| Formula | Space group | Case | Functional | Remark | Result | observed |
|---|---|---|---|---|---|---|
| trigonal Al$_{3}$GaAs$_{3}$Sb | P3m1 | - | PBEsol | - | formation energy -0.29 eV per atom | - |
| triclinic RbAlBr$_{6}$ (rubidium aluminum bromide) | P1 | - | LDA | doubtful: it includes the strain energy of another functional's geometry | formation energy -1.33 eV per atom | - |
| tetragonal CaBeF$_{4}$ (calcium beryllium fluoride) | I4$_{1}$/a | - | HSE06+BSE | - | binding energy of the lowest direct exciton 1.372 eV; energy of the lowest bright exciton 9.118 eV; refractive index at 589 nm with excitons 1.478 | CaBeF4 (I41/amd): refractive index 1.388 (at 589 nm, least principal value) |
| rhombohedral Al$_{2}$In$_{3}$As$_{4}$Sb | R3m | - | HSE03 | - | volume 27.5 Å³ per atom | - |
| ZrIn2Ga | I4/mmm | at 1.5 GPa | HSE06 | - | density of states within about 0.2 eV of the Fermi level 0.256 states/eV per atom; mean Fermi velocity 8.475 10⁵ m/s | - |
| rhombohedral Sc$_{3}$N$_{2}$ (scandium nitride) | R$\bar{3}$m | - | HSE06 | - | volume 14.2 Å³ per atom | - |
| tetragonal Ti$_{5}$AgAl$_{4}$ intermetallic | P4/mmm | - | r²SCAN+rVV10 | doubtful: it includes the strain energy of another functional's geometry | formation energy -0.36 eV per atom | - |
| trigonal AlGa$_{2}$AsSb$_{2}$ | P3m1 | - | r²SCAN | - | calculated band gap 0.00 eV | - |
| tetragonal Ag$_{4}$OSe | P4mm | - | PBEsol | doubtful: the gap is so narrow that the bands may be inverted | hole mass (harmonic mean over directions) 0.453 m_e | - |
| trigonal AgLi$_{2}$LaP$_{2}$ (silver lithium lanthanum phosphide) | P$\bar{3}$m1 | - | SCAN0 | - | calculated band gap 1.68 eV | - |
| tetragonal Zn$_{2}$Cd$_{3}$SeTe$_{4}$ | I$\bar{4}$m2 | - | PBEsol | - | formation energy -0.41 eV per atom | - |
| hexagonal NbIrCo intermetallic | P6$_{3}$/mmc | - | HSE06 | - | density of states within about 0.2 eV of the Fermi level 0.520 states/eV per atom; shear modulus (Hill average) 142.8 GPa; Young's modulus (Hill average) 369.8 GPa; elastic constant C11 518.3 GPa; elastic constant C12 245.0 GPa; elastic constant C13 160.6 GPa | - |
| tetragonal ScAgS$_{2}$ (scandium silver sulfide) | P$\bar{4}$2$_{1}$m | - | LDA | - | lowest optical phonon at the zone centre (negative if imaginary) 57.71 cm⁻¹ | - |
| monoclinic RbLiCdO$_{2}$ (rubidium lithium cadmium oxide) | C2/m | biaxially strained by +2% in the (001) plane | r²SCANh | - | calculated smallest direct gap 2.441 eV | - |
| tetragonal NbIr$_{2}$Cu intermetallic | P4/mmm | - | RPA@r²SCAN | - | formation energy -0.36 eV per atom | - |
| rhombohedral Ca$_{2}$Co$_{3}$Cu intermetallic | R$\bar{3}$m | at the lattice parameters of Ca$_{2}$Co$_{3}$Au | MACE-MPA-0 (machine-learned potential) | without LO-TO splitting | highest zone-center phonon frequency 189 cm⁻¹ | - |